Simulation summary

formula	symmetry	method	result
iron palladium	C2/m, No. 12	DFT (r2SCAN)	theoretical density 9.80 g/cm3; decomposition energy (negative if stable) 37 meV/atom; cohesive energy (E_coh) 4.47 eV atom⁻¹; N(EF) 0.67 per eV per atom
LaPdH3	Pm-3m, No. 221	DFT (r2SCAN)	theoretical density 7.28 g/cm3; cohesive energy (E_coh) 3.57 eV atom⁻¹; N(EF) 0.277 per eV per atom
Sr32Mg15SiP32	Cm, No. 8	LAK	theoretical density 3.20 g/cm3; decomposition energy (negative if stable) 25 meV/atom
KCaSb	P4/nmm, No. 129	r2SCAN+rVV10	theoretical density 2.90 g/cm3; decomposition energy (negative if stable) 12 meV/atom; cohesive energy (E_coh) 2.95 eV atom⁻¹
Cd2SnGeAs4	I-4	r2SCAN+rVV10	theoretical density 5.62 g/cm3; decomposition energy (negative if stable) 3 meV/atom; cohesive energy (E_coh) 2.96 eV atom⁻¹
GdAgCd10O8S4	P1, No. 1	DFT (r2SCAN)	theoretical density 6.74 g/cm3; decomposition energy (negative if stable) 162 meV/atom; cohesive energy (E_coh) 3.34 eV atom⁻¹
AlSi2As	I-42d, No. 122	DFT (r2SCAN)	theoretical density 2.95 g/cm3; decomposition energy (negative if stable) 373 meV/atom; cohesive energy (E_coh) 3.89 eV atom⁻¹
W3SeF16	P1	DFT (r2SCAN)	theoretical density 4.61 g/cm3; decomposition energy (negative if stable) 22 meV/atom; cohesive energy (E_coh) 4.71 eV atom⁻¹
Fe3Se7	C2/c, No. 15	r2SCAN+rVV10	theoretical density 6.96 g/cm3; decomposition energy (negative if stable) 42 meV/atom; cohesive energy (E_coh) 3.63 eV atom⁻¹
CuMnSe2	I-42d, No. 122	DFT (r2SCAN)	theoretical density 5.17 g/cm3; decomposition energy (negative if stable) 29 meV/atom; cohesive energy (E_coh) 3.59 eV atom⁻¹; N(EF) 0.44 per eV per atom
Pm8Al3N6	P-3m1, No. 164	DFT (r2SCAN)	theoretical density 6.95 g/cm3; decomposition energy (negative if stable) 38 meV/atom; N(EF) 0.22 per eV per atom
YSb4Te2	R-3m, No. 166	r2SCAN+D4	theoretical density 6.15 g/cm3; decomposition energy (negative if stable) 50 meV/atom; N(EF) 0.37 per eV per atom
PtCu2Be8Zn	P-4m2, No. 115	DFT (r2SCAN)	theoretical density 6.82 g/cm3; decomposition energy (negative if stable) 38 meV/atom; cohesive energy (E_coh) 4.05 eV atom⁻¹; N(EF) 0.13 per eV per atom
Ca2Rh2In	Immm, No. 71	DFT (r2SCAN)	theoretical density 6.08 g/cm3; decomposition energy (negative if stable) -37 meV/atom; cohesive energy (E_coh) 4.06 eV atom⁻¹; N(EF) 0.33 per eV per atom
Ba2CeO4	I4/mmm, No. 139	DFT (r2SCAN)	theoretical density 5.97 g/cm3; decomposition energy (negative if stable) 26 meV/atom; cohesive energy (E_coh) 5.99 eV atom⁻¹
Cs3Pd6Se8	Amm2	DFT (r2SCAN)	theoretical density 5.27 g/cm3; decomposition energy (negative if stable) 33 meV/atom; cohesive energy (E_coh) 3.49 eV atom⁻¹; N(EF) 0.44 per eV per atom